r²SCAN ΔSCF run on zinc-blende gallium(III) arsenide [F4̄3m], Ir_Ga center, charge +2, atom: As with 1 Ir at 2.37 Å and 3 Ga at 2.52 Å, 2.4 Å from the defect (remark: such values missed their lab check; one k-point can split like atoms by about 0.3 eV) finished: initial-state contribution to the As 3d core-level shift relative to the perfect crystal = 0.96 eV